Computed values

r2SCAN+rVV10 predicts that the reaction P-O + H2O → P-OH + H-O of one molecule with one P-O bond in borophosphosilicate glass with a 3:2:14 molar ratio of boron to phosphorus to silicon (model composition Si₂₈B₆P₄O₇₅) (at one 1.58 Å bond picked for a low product, with the attacked P bonded to 4 O, and the leaving O to 1 P and 1 Si at an angle of 122° to the bond, with the molecule beside it, before it reacts) (remark: the glass is a bond-switching model) has a distance of the departing oxygen atom from the attacked phosphorus atom of 1.58 Å, a distance from the molecule-derived O to the attacked P site of 3.66 Å, a distance between the attacking molecule's oxygen and the transferring hydrogen of 0.97 Å and a separation between the departing oxygen and the hydrogen being transferred of 3.47 Å.